- CuMgSe4Zn2 (space group I-42m): DFT (r2SCAN) (remark: doubtful: the average over energy may be far from the value at the Fermi level itself, and can even change the other way) DOS within ~0.2 eV of E_F 0.660 states/eV per atom
- Al3AsGaN3 (space group Cm), at a pressure of 4 GPa: MVS DOS within ~0.2 eV of E_F 0.047 states/eV per atom
- B2NiY (space group Amm2): r²SCAN+rVV10+SOC DOS within ~0.2 eV of E_F 0.573 states/eV per atom, mean Fermi velocity ⟨v_F⟩ 2.832 10⁵ m/s
- Al2Nb3 (space group P4/mbm): SOGGA DOS within ~0.2 eV of E_F 0.392 states/eV per atom
- F5HgK2 (space group P4/mmm): DFT (PBEsol) DOS within ~0.2 eV of E_F 0.648 states/eV per atom
- niobium trialuminide (space group P63/mmc): DFT (r2SCAN) DOS within ~0.2 eV of E_F 0.460 states/eV per atom
- vanadium monoboride (space group I41/amd): DFT (LDA) DOS within ~0.2 eV of E_F 0.344 states/eV per atom
- MoSe4Ta2Te2 (space group P3m1), [11-20] axis strained by -3.6%, remaining dimensions unchanged: HISS DOS within ~0.2 eV of E_F 0.506 states/eV per atom